Computed values

When C on Ga's site in beta-Ga2O3 (C2/m) (tetrahedral Ga site, charge +1, C relaxed off the site) is calculated with r²SCAN, the smallest eigenvalue of the on-site force-constant matrix of C is 19.7 eV/Å², the middle eigenvalue of the on-site force-constant matrix of C is 61.4 eV/Å² and the C self-force constant along the stiffest principal axis is 66.8 eV/Å².
We ran HSE06 on carbon replacing oxygen in B1 MgO (q = +4, off-site relaxation to a geometry resembling C_i + neighboring vacancy) and found that its smallest eigenvalue of the on-site force-constant matrix of C is 27.7 eV/Å², its middle eigenvalue of the on-site force-constant matrix of C is 27.7 eV/Å² and its C self-force constant along the stiffest principal axis is 33.7 eV/Å².
When carbon replacing arsenic in zinc blende AlAs (charge state -1) is calculated with PBEsol, the isotropic on-site force constant of C is 14.6 eV/Å².
When C on Si's site in diamond cubic Si (Fd-3m) (neutral) is calculated with r²SCAN, the isotropic on-site force constant of C is 13.5 eV/Å².